First-principles data

formula; symmetry; system; method; remark; result
B1 Cu1 Ti1; Cmcm, orthorhombic; -0.75% biaxial strain parallel to (001); DFT-PBEsol; -; V/N 10.5 Å^3/atom
Ni1 O1 Zr3; Cmcm, orthorhombic; (010) biaxial strain, ε∥ = +1.5%, ε⊥ = 0; optB88-vdW; -; DOS within ~0.2 eV of EF 0.714 states/eV per atom
Cd2 S1 Te1; Pmn21, orthorhombic; under 1.5 GPa pressure; DFT-r2SCAN; -; V/N 29.0 Å^3/atom
Ba1 Mn1 O1 P2 Ti1; Pmmm, orthorhombic; constrained to the BaTiMnAs2O lattice; DFT-r2SCAN; -; "DOS within ~0.2 eV of EF 0.442 states/eV per atom; DOS spin polarization near EF -4.13 %; largest single-site spin moment (m_max) 3.596 μ_B"
Al1 Ga2 N4 Sc1; I-4, tetragonal; -; DFT-PBEsol; -; "harmonic average of the effective mass of holes over crystal directions 2.631 mₑ; G_Hill 73.86 GPa; Young's modulus (Voigt–Reuss–Hill average) 194.7 GPa; C11 235.9 GPa; C12 146.2 GPa"
Ga2 Nb1 Ni2 Ta1; P-4m2, tetragonal; -; DFT-HSE06; -; "highest zone-center phonon frequency of the computed cell 280.8 1/cm; mixing enthalpy with respect to F-43m TaNiGa and F-43m NbNiGa -0.242 meV/atom"
Ca1 In2 O6 Ti1; R3, rhombohedral; under 6 GPa pressure; DFT-PBEsol; -; low-frequency dielectric constant 16.4
D019 WCo3; P63/mmc, hexagonal; -3% biaxial strain parallel to (0001); HSEsol; doubtful; "E_strain 48.48 meV/atom; average in-plane stress (tensile positive) -24.88 GPa"
Fe1 Hf2 Mn3; R-3m, rhombohedral; +2% strain along [0001], no Poisson relaxation; SevenNet-l3i5 (machine-learned potential); -; minimum optical phonon frequency ω_min at the Γ point (imaginary modes negative) 97.72 1/cm
As1 B4 In1 Sb4; R3m, rhombohedral; -; DFT-r2SCAN; without LO-TO splitting; top zone-centre optical mode 649 1/cm
Si1 Zn1 Zr2; P4/mmm, tetragonal; -; MACE-MPA-0 (machine-learned potential); -; heat of formation -0.40 eV per atom
Co2 Ge1 Ni2 Si1; P4mm, tetragonal; -; MACE-MPA-0 (machine-learned potential); without LO-TO splitting; top zone-centre optical mode 387 1/cm
Al1 Ga3 P2 Sb2; Pmm2, orthorhombic; -; optPBE-vdW; -; Debye temperature (elastic) 319.0 K
Mg1 Nb2 Sc1; P4/mmm, tetragonal; -; HISS; -; minimum optical phonon frequency ω_min at the Γ point (imaginary modes negative) 123.9 1/cm
Be4 Cd1 Te5; I-4m2, tetragonal; -; DFT-PBEsol; -; average electron effective mass 0.38 mₑ
Au1 Sn1; R-3m, rhombohedral; -; DFT-HSE06; doubtful: it includes the strain energy of another functional's geometry; ΔE relative to P63/mmc 82.57 meV/atom